First-principles data

33R-SiC, -1.5% (0001) biaxial strain; LAK; calculated electronic band gap: 2.71 eV [experimental value: unstrained SiC (33R, R3m): band gap = 3.0 eV (4.2 K)]